When [Al(C₈H₄O₄)(H₂O)₄]⁺ dissolved in water (octahedral, singlet, ligand bound by 2 carboxyl O; ligand, in any protonation state: phthalate) is calculated with ωB97M-V/SMD//B3LYP-D4 with no outer waters, the Al-O(carboxyl) bond order (Wiberg) is 0.46, the smallest Al–O(water) Wiberg bond index (WBI) is 0.34 and the largest Al–O(water) Wiberg bond index is 0.35.